Q: What does DFT (PBE) give for a two-dimensional (2D) nanosheet of Hf2ZrSnSe8 (remark: doubtful: it includes the strain energy of another functional's geometry)?
A: The ΔE_mix vs. isostructural 2D HfZrSe4 and 2D HfSnSe4 is 12.46 meV atom⁻¹.